[rVV10] Al2CS [I-42d], As substituting for S, 1 in 10: net spin magnetisation per cell = 1 μB, maximum local spin moment = 0.228 μB
[TASK] Ba2SrO3 [Fddd], N substituting for O (site 1 of 2), 1 in 12: net spin magnetisation per cell = 0.997 μB
[SCAN+rVV10] monoclinic Ga₃In₃N₈Sc₂ [#8], neutral gallium vacancy (VGa) (site 1 of 3), 32-atom supercell (remark: doubtful: the cell, or its vacuum, may be too small for this result): net spin magnetisation per cell = 0.999 μB, maximum local spin moment = 0.338 μB
[DFT-r2SCAN] orthorhombic BiLuO₃ [#62], titanium substituting for bismuth (TiBi), Ti doping level: 12.5%: net spin magnetisation per cell = 1 μB, maximum local spin moment = 0.154 μB
[DFT-PBEsol] K2NaIrCl6 [I4/m], S substituting for Cl (2-fold site), 1 in 18: net spin magnetisation per cell = 1.001 μB, maximum local spin moment = 0.321 μB
[r2SCAN+rVV10] rhombohedral Cl₆In₂KLa [#146], neutral chlorine vacancy (VCl) (site 2 of 2), 30-atom supercell: net spin magnetisation per cell = 1 μB, maximum local spin moment = 0.142 μB
[AM05] monoclinic CdO₄SiZn [#8], gold substituting for zinc (AuZn) (3-fold site), substituted fraction x = 1/4: net spin magnetisation per cell = 0.919 μB, maximum local spin moment = 0.360 μB
[DFT-r2SCAN] monoclinic CrNbO₆Sr₂ [#12], nitrogen substituting for oxygen (NO) (5-fold site), substituted fraction x = 1/18 (remark: not the ground state): net spin magnetisation per cell = 8 μB, maximum local spin moment = 2.433 μB
[DFT-r2SCAN] L12 MnPt3 [Pm-3m], Ir substituting for Pt, 4.17% Ir (remark: doubtful: differences from other cells or methods may come from unequal k-meshes, smearings or other settings): net spin magnetisation per cell = 34.69 μB
[rMGGAC] Cd2OS [I-42d], P substituting for S, 25% P: net spin magnetisation per cell = 1 μB, maximum local spin moment = 0.304 μB
[GAM] tetragonal AgCuSc₄ [#123], cadmium substituting for copper (CdCu), substituted fraction x = 1/4 (remark: doubtful): net spin magnetisation per cell = 0.013 μB
[DFT-r2SCAN] rhombohedral Al₇As₆P [#160], neutral arsenic vacancy (VAs) (site 4 of 6), 42-atom supercell: net spin magnetisation per cell = 1 μB, maximum local spin moment = 0.086 μB
[DFT-r2SCAN] In4GaAl2N7 [Cm], Hg substituting for In (site 1 of 4), 1 in 8 (remark: doubtful): net spin magnetisation per cell = 0.333 μB, maximum local spin moment = 0.105 μB
[DFT-PBEsol] CuAu-ordered AlCuS₂, cobalt substituting for copper (CoCu), substituted fraction x = 1/16: net spin magnetisation per cell = 2 μB, maximum local spin moment = 1.545 μB
[DFT-r2SCAN] tetragonal ordered PbSe₀.₅Te₀.₅ [#141], neutral selenium-on-lead antisite defect (SePb), 32-atom supercell (remark: doubtful: the moment doesn't fit the electron count, so bands are partly filled on this k-mesh): net spin magnetisation per cell = 1 μB, maximum local spin moment = 0.344 μB
[DFT-HSE06] trigonal Cr₂MoN₄Nb [#156], neutral nitrogen self-interstitial (Nᵢ), 32-atom supercell (remark: doubtful: the cells may be in different spin or electronic states, so their differences needn't come from the stated change): net spin magnetisation per cell = 2.562 μB